compound & symmetry & case & method & volume [Å³ per atom] \\
\hline
Sn4CuAuPd2 & P-31m & - & MACE-MPA-0 (machine-learned potential) & 21.2 \\
CH3F & P2_1/c & - & HSE06+D3 & 9.1 \\
Zn5CdSe4Te2 & P31m & - & DFT-PBEsol & 25.1 \\
ZrW2NbC4 & C2/m & +0.8% biaxial strain in the (001) plane & DFT-PBEsol & 11.1 \\